Calculated properties

compound & case & method & remark & electron barrier (interface that the polarization points away from) [eV] & electron barrier (interface that the polarization points toward) [eV] & hole barrier (interface that the polarization points away from) [eV] & hole barrier (interface that the polarization points toward) [eV] \\
\hline
zero-bias junction of w-Al$_{0.67}$Sc$_{0.33}$N(0001) with Ti-terminated TiN(111) on both sides & 8 cation planes thick, ordered alloy with zigzag chains of the rarer cation, rock-salt TiN strained to fit the film, abrupt single-domain model, with W in place of the metal of the electrode's first plane at its top interface, polarized away from the top interface & PBEsol with a finer k-mesh on r²SCAN+rVV10 geometries & the same calculation in HSE06 missed its lab check; the electrode is strained by up to 5.6%; an electrode reconstructed & 0.55 & 1.43 & 2.35 & 1.47 \\